Computed values

Formula, Symmetry, System, Method, Remark, Result
wurtzite GaN, P63mc, "B on Ga's site next to Be on Ga's site, charge 0, spin 1/2, about Cs symmetry, nucleus: Ga with 4 N at 1.94 to 2.00 Å, 2.81 Å from the atom with the most spin", DFT-HSE06, the isotropic part lacks core polarization, principal ⁶⁹Ga hyperfine value (smallest in size) -4.25 MHz; principal ⁶⁹Ga hyperfine value (middle in size) -5.32 MHz; principal ⁶⁹Ga hyperfine value (largest in size) -5.73 MHz
a-InGaZnO (In:Ga:Zn = 10:1:1), -, "O atom (bonded to 2 In and 1 Ga; 2.91 Å from the defect) at an O vacancy holding one H (charge -1; as H on metal; the missing O was bonded to 3 In; nearest metals In at 1.8 Å, In at 2.2 Å, In at 2.2 Å, In at 2.9 Å and In at 3.6 Å)", HSE06 on r²SCAN geometries, "such values missed their lab check; a learned potential made the glass; it may ionize in a larger cell; metals trap two of the electrons, and in HSE06 such forms are almost never as stable as charge +1", quadrupole coupling C_Q of ¹⁷O 4.37 MHz
Re_1 on clean AlN(10-10), -, -, rev-vdW-DF2, the same calculation in r2SCAN+rVV10 missed its lab check on metal adatoms; functionals disagree on its spin, adsorption energy from the free atom (negative if bound) -2.894 eV
O vacancy near the interface of SiO2 on Si-strained Si0.75Ge0.25(110), -, "a-SiO2 side, 2.6 Å from interface 2, site with 2 Si nearest neighbors", HISS, one site in one model; one charge is only metastable; the carrier is trapped on other atoms nearby; its rebonding leaves an atom further out short of a bond; the same calculation in HSE06 missed its lab check, transition level above valence band of Si0.75Ge0.25 (+1/0) -1.09 eV